W2Ir3Ga (space group P4/mmm)
functional: r2SCAN
electrons per atom (filled shells, Ga 4p): 2.3
band centre from the Fermi level (filled shells, Ga 4p): -5.38 eV